Simulation summary

| Formula | Space group | System | Theory | Remark | Result |
|---|---|---|---|---|---|
| HfO2 | Pca21 | vacancy of Hf, net spin 1 μB at charge -3 and 0 μB at charge -4, in a metastable form at charge -4 | HISS | one charge is never the lowest (negative U) | mass-weighted displacement ΔQ between the charge states (-3/-4) 3.69 amu^½ Å; largest displacement of an atom between the charge states (-3/-4) 0.27 Å |
| gallium nitride (GaN) | - | Li at the Ga position, M_tot = 2 μ_B at q = 0, M_tot = 1 μ_B at q = -1 | HSE06 | - | mass-weighted displacement ΔQ between the charge states (0/-1) 1.74 amu^½ Å; largest displacement of an atom between the charge states (0/-1) 0.16 Å |
| β-Si3N4 | P63/m, #176 | Mg-vacancy pair (Mg_{Si}–V_{N}), 3-coordinate N site, mean N–Si bond length 1.73 Å, spin-only moments 1 μB (charge 0) and 0 μB (charge -1) | r²SCAN | one charge is never the lowest (negative U) | mass-weighted displacement ΔQ between the charge states (0/-1) 2.76 amu^½ Å; largest displacement of an atom between the charge states (0/-1) 0.34 Å |
| 4H-SiC | P63mc | S on Si's site, on the quasi-cubic site of Si, net spin 1 μB at charge +1 and 0 μB at charge 0 | r²SCAN | the same atoms are lower as another defect | mass-weighted displacement ΔQ between the charge states (+1/0) 0.87 amu^½ Å; largest displacement of an atom between the charge states (+1/0) 0.12 Å |